DFT results

1. tetragonal HfTe (P4/nmm): r2SCAN+D3(BJ) calculated band gap 0.00 eV